First-principles data

Q: What does TASK give for N on O's site near the interface of amorphous Al2O3 on ZnO(11-20) (2.3 Å into the ZnO from interface 1) (remark: one site in one model; a metastable level in HSE06; the same calculation in HSE06 missed its lab check)?
A: The transition level above valence band of ZnO (+2/+1) is 0.89 eV.